DFT results

According to DFT (PBEsol), Co1 Rh1 (P4/mmm) has an E_f of 0.09 eV atom⁻¹.

At the vdW-DF2 level, a Hg-for-Ga substitution (HgGa) (4-fold site) in Ca2 Ga3 Ir4 Ta1 (C222) (1 out of 9) shows a DOS near E_F (about ±0.4 eV) of 0.554 states/eV per atom.

At the r2SCAN meta-GGA level, a neutral Sc interstitial in ScFeSi (P4/nmm) (24-atom cell) shows a DOS near E_F (about ±0.4 eV) of 0.669 states/eV per atom.

According to r2SCAN meta-GGA, the (100) surface of BaRhGe3 (I4mm) (4.5 Å film) has an average nearest-neighbour interatomic distance of 2.633 Å, a film thickness (nucleus to nucleus) of 3.009 Å and a separation of the closest pair of atoms of 2.426 Å.

At the rev-vdW-DF2 level, a neutral Hf vacancy (site 2 of 3) in Hf5TiN6 (P2/m) (24-atom cell) shows a DOS near E_F (about ±0.4 eV) of 0.294 states/eV per atom.

According to r2SCAN+D3(BJ), As1 Ca1 F1 Rh1 (P4/nmm) has an E_f of -2.16 eV atom⁻¹.

At the r2SCAN meta-GGA level, S3 Sc2 Se3 Zr2 (Pm) shows a bulk elastic modulus of 48 GPa.

At the HSE06 hybrid DFT level, the (001) surface of Ta2WMn (Pmma) (8.8 Å film) (remark: doubtful: it includes the strain energy of another functional's geometry) shows a γ_surf of 3.25 J m⁻².